Calculated properties

crystal & symmetry & case & method & remark & result \\
\hline
previously bare (111) facet of bixbyite-phase In$_{2}$O$_{3}$ on which O atoms at an areal density of 3.4 nm⁻² have each been replaced with 2 Br & - & removal of one surface atom as InBr3(g), A = 1.78 nm² per surface cell & r2SCAN+rVV10 & not checked against measurements; a rebuilt layer, which a real surface needn't reach; an upper bound & energy cost of removal at the easiest site found, with any ligands abstracted from the surface 2.34 eV \\
silanol-terminated α-quartz SiO$_{2}$(0001) slab (geminal SiOH: 9.7 nm⁻²) & - & C atom (in C12H31N4W; bonded to N and 3 C; one of 2 alike) of reacted W(NtBu)2(NMe2)2 (turned into C12H31N4W (with H from the slab, on O)), surface concentration Γ = 0.70 nm⁻² & r2SCAN on r2SCAN+rVV10 geometries & other products may be lower & Bader effective charge of carbon in the ground state 0.50 e; final-state partial charge on C from Bader analysis, including the charge of the core hole -0.64 e; Bader electrons gained by the adsorbate upon core-hole creation (overestimates the charge transfer) 0.09 \\
gaseous InMe2(NHMe) & - & name: dimethyl(methylamido)indium & ωB97M-V//ωB97X-D3(BJ) & not checked against measurements & IE_v 7.98 eV; adiabatic ionisation potential (AIP) 7.37 eV; AEA 0.20 eV; anion VDE 0.98 eV \\
one Y atom on free-standing monolayer 1H-MoS2 with three empty S columns about one ring & - & at the transition state for passing through & r2SCAN+rVV10 & - & energy cost of deforming the sheet 2.43 eV \\
aluminum and scandium co-doped monoclinic Hf$_{0.5}$Zr$_{0.5}$O$_{2}$ (P21/c) on 6.25% and 6.25% of cation sites respectively, with 3.12% of O sites vacant for charge compensation & - & zero pressure, one Hf$_{14}$Zr$_{14}$Al$_{2}$Sc$_{2}$O$_{62}$ SQS & HSE06 & not checked against measurements & shortest lattice parameter of the pseudocubic cell 5.112 Å; intermediate pseudo-cubic cell parameter 5.151 Å; long-axis lattice parameter of the pseudocubic cell 5.291 Å \\
low-density a-InGaZnO$_{4}$ containing one V_O, ρ = 5.24 g cm⁻³ & - & 168-atom model no. 7 & r2SCAN & a learned potential made the glass; not checked against measurements; corrected for the glass's own relaxation; a lower path may be missing & migration energy for long-range transport measured from the global-minimum site, charge state +2 1.49 eV \\
amorphous indium gallium zinc oxide with an atomic ratio of In:Ga:Zn = 2:1:2 & - & O atom (bonded to 1 In, 1 Ga and 1 Zn; 3.01 Å from the defect) at an O vacancy holding one H (charge +1; as H on metal; the missing O was bonded to 2 In and 2 Zn; nearest metals Zn at 1.8 Å, Zn at 1.9 Å, In at 2.2 Å, In at 2.6 Å and Ga at 3.4 Å) & r2SCAN & such values missed their lab check; a learned potential made the glass & C_Q(¹⁷O) 4.65 MHz; quadrupole asymmetry parameter η 0.70 \\
the aqueous cleavage of the Si-Br bond of SiH2(SiH3)-Br (a cluster model of silicon after a halogen's etch) by HF2⁻ & - & 3 further explicit waters, etchant at 1 mol/L, associative path & ωB97M-V/C-PCM//B3LYP-D4 & this method missed its lab check; no saddle was found, so a constrained structure stands in for it; in ωB97M-V/SMD it lies below a neighboring minimum, so is no barrier from that side & Gibbs free energy of the first transition state (Si-F bond formation) relative to the separated reactants at 25 °C 34.1 kJ mol⁻¹ \\
Pt & Fm-3m & interstitial H, most stable site, H next to 4 Pt & r2SCAN & run without spin, though r2SCAN would give the crystal moments & shortest H-Pt interatomic distance 1.80 Å; H offset from the nearest ideal Pt position 1.71 Å \\
W & Im-3m & free-standing 0.76 nm diameter [100] nanowire, 9 atoms per repeat, 300 K, current along the wire & r2SCAN & not checked against measurements & ballistic conductance G with a rigid -0.2 eV shift of the Fermi level 10.0 G₀; ballistic conductance G with a rigid -0.1 eV shift of the Fermi level 11.6 G₀; ballistic conductance G with a rigid +0.1 eV shift of the Fermi level 11.2 G₀; ballistic conductance G with a rigid +0.2 eV shift of the Fermi level 9.08 G₀ \\
PbZrO$_{3}$ & Pbam, No. 55 & Cd$_{Pb}$, 4h site, CN = 8 (O), d$_{avg}$ = 2.73 Å & DD-RSH-CAM & this charge state isn't settled & distance between Cd and its nearest neighbor O in the +2 charge state 2.29 Å; off-centre displacement of the Cd atom at charge +2 0.25 Å; distance between Cd and its nearest neighbor O in the 0 charge state 2.31 Å; off-centre displacement of the Cd atom at charge 0 0.25 Å; distance between Cd and its nearest neighbor O in the -2 charge state 2.77 Å; off-centre displacement of the Cd atom at charge -2 0.41 Å \\
Ru & P63/mmc & interstitial F & PBEsol & not checked against measurements & site energy of F relative to its most favourable site, E$_{f}$ − E$_{f}$,min 1.38 eV \\